We ran r2SCAN+rVV10 on the (110) surface plane of Cs3Ir4Sn4 (space group I-43m) and found that its WF is 1.9 eV.
We ran DFT (r2SCAN) on the (211) surface of Ta3Sn (space group Pm-3n) and found that its surface energy γ is 2.0 J/m².
We ran DFT (r2SCAN) on NbCo2B (space group Cmcm) and found that its formation enthalpy is -0.4 eV per atom.
We ran the study of a defect (r2SCAN, against HSE06's band edges, with one trapped carrier's self-interaction removed) on scandium at the silicon position in 4H-silicon carbide and found that its defect formation energy at mid-gap under the most favorable growth conditions is 2.63 eV, its defect emission peak energy is 2.16 eV and its classical capture barrier is 3.56 eV.
We ran HSE06 with charge correction, and PBE+U band edges corrected to HSE06 on C in Ga30In6N36 and found that its defect level above the VBM is 1.048 eV and its EPL is 1.21 eV.
When Hg2GeO4 (space group C2/c) is calculated with DFT (r2SCAN), the ρ is 8.33 g/cc, the ΔE vs. competing phases is 31 meV/atom and the cohesive energy (E_coh) is 3.29 eV per atom.
When 1.6 µm of GaP, doped to 1e15 cm⁻³ is calculated with DFT-PBEsol, the excess energy over the binary phases is 0.0 meV/atom.
When Y5Pd2Bi (space group I4/mcm) is calculated with DFT (r2SCAN), the ρ is 6.84 g/cc, the ΔE vs. competing phases is 4 meV/atom, the cohesive energy (E_coh) is 4.64 eV per atom and the density of states at the Fermi energy is 0.71 per eV per atom.